- Al3Ga3S6TeSe2 (Cm), +3% biaxial strain in the (001) plane, other dimensions held: HSE06 electron effective mass 0.28 m0
- Y3Co2Sn3 (C2/m): MACE-MPA-0 (machine-learned potential) average volume per atom 22.4 Å^3/atom
- Mo15W (Pm-3m): PET-OMAD-S (machine-learned potential) average volume per atom 15.4 Å^3/atom
- C4N5Te3 (P-1): MN12-SX computed energy band gap 0.00 eV
- Sn7Ge2Si5 (R3m): r2SCAN average volume per atom 27.6 Å^3/atom
- Ti4FeC2N3 (R3m): AM05 formation energy -1.10 eV/atom
- C7H8Se (P21), P = 2 GPa: r2SCAN+D3(BJ) softest optical mode frequency at q = 0 (negative if unstable) 45.45 cm⁻¹
- He (Im-3m): LDA computed energy band gap 17.02 eV
- Al3Ga5Se7S (P3m1), P = 2 GPa: mTASK electron effective mass 0.66 m0
- TaBa5Sb3O15 (P3m1): PBEsol directionally averaged hole effective mass (harmonic mean) 1.451 m0
- CH4N2Se (Pmc21), shear strain of +5.4% between the [100] and [001] directions: HISS computed energy band gap 4.48 eV
- delta-SnAu (P63/mmc), biaxial ε∥ = -2%, (0001) plane: HSEsol computed energy band gap 0.00 eV; vs experimental value: unstrained SnAu (B8_1, P63/mmc): band gap 0 eV (a metal, no gap)
- InAu6Ti (C2/m): PBEsol density of states within about 0.2 eV of the Fermi energy 0.338 states/eV per atom
- Ag4HF3 (Pm-3m): PBEsol softest optical mode frequency at q = 0 (negative if unstable) -259.2 cm⁻¹, optical anisotropy Δn (ne − no) 0.000
- spinel ZnGa2O4 (Fd-3m): r2SCAN electron effective mass 0.26 m0
- ZnSiAs2 (zinc silicon arsenide) (Pna21): HSE06 density 4.665 g cm⁻³, mean nearest-neighbour distance 2.377 Å, lattice parameter a 6.755 Å, lattice constant b 7.919 Å, c-axis length 6.477 Å, ⟨dNN⟩ (As site, 2-fold coordination) 2.360 Å; vs experimental value: ZnSiAs2 (chalcopyrite, I-42d): density 4.7 g/cm³
- ZnPbSe2 (P4/mmm): PBEsol density of states within about 0.2 eV of the Fermi energy 0.224 states/eV per atom, average band velocity magnitude at EF 7.203 10⁵ m/s
- Ta2TiVC3 (Cm): PET-OMat-S (machine-learned potential) formation energy -0.72 eV/atom
- HRhS2 (Pmn21): evGW0@r2SCAN photon energy at which the absorption coefficient reaches 10 μm⁻¹ 1.666 eV, reflectance (589 nm) 46.34 %, 589 nm refractive index 4.098, extinction coefficient κ (λ = 589 nm) 2.135, 193 nm refractive index 1.767, extinction coefficient κ (λ = 193 nm) 1.412
- ZnHg2Sb2 (P3m1), biaxial ε∥ = -0.5%, (0001) plane: TM density of states within about 0.2 eV of the Fermi energy 0.378 states/eV per atom, strain energy per atom 1.112 meV per atom, half-trace of the in-plane stress tensor (compression negative) -0.266 GPa
- B2NSb, sheet, biaxial in-plane strain ε = +1.5%: r2SCAN E_vac − E_CBM 4.33 eV
- Pd3V (P63/mmc): r2SCAN (remark: without LO-TO splitting) highest phonon wavenumber at q = 0 (without LO–TO splitting) 240 cm⁻¹
- CdGeBi2 (I-42d), on the lattice of HgGeBi2: LDA density of states within about 0.2 eV of the Fermi energy 0.122 states/eV per atom
- Ca2MgMoO6 (C2/m): PBEsol photon energy at which the absorption coefficient reaches 10 μm⁻¹ 2.848 eV, reflectance (589 nm) 19.57 %, 589 nm refractive index 2.587, extinction coefficient κ (λ = 589 nm) 0.000, 193 nm refractive index 2.141, extinction coefficient κ (λ = 193 nm) 0.079